First-principles data

r2SCAN meta-GGA predicts that Li3BiO4 (Fmmm) has a cell volume per atom of 9.9 Å3/atom.
DFT (PBEsol) predicts that a F2O2Rb(010) slab (C2/m, monoclinic) (film thickness 8.8 Å) has a VBM depth below vacuum of 6.06 eV.
r2SCANh predicts that In2Ga2TeSe2S (Pm) has a computed bandgap of 1.35 eV.
HSE06 hybrid DFT gives a film with its surfaces parallel to the (110) planes of AlNiP (thickness ≈ 12 Å, indices referred to the ordered cell, Tl substituted for the outermost Al) a mean density of states in a window of roughly ±0.2 eV centred on E_F of 0.308 states/eV per atom.
r2SCAN meta-GGA predicts that the (10-11) surface of Ta3Mo4 (R-3m) (11.4 Å film) has a ⟨d_NN⟩ of 2.648 angstrom, a film thickness t from the outermost nuclear positions of 10.44 angstrom and a shortest nearest-neighbor distance of 2.511 angstrom.
DFT (PBEsol) gives a substitutional Ta impurity at the Zr site (Ta_Zr) in C2SiZr (P3m1, trigonal) (1-in-9 replacement) (remark: doubtful) a ΔE_sub of 0.40 eV.
r2SCAN meta-GGA predicts that the (010) surface of Pb3CdSeTe3 (Cm) (4.4 Å film) has a VBM depth below vacuum of 5.13 eV.
DFT (PBEsol) predicts that a Fe4NiPd2Pt2(100) slab (C2/m, monoclinic) (film thickness 16.1 Å) has a net magnetization of 1.53 μ_B/atom.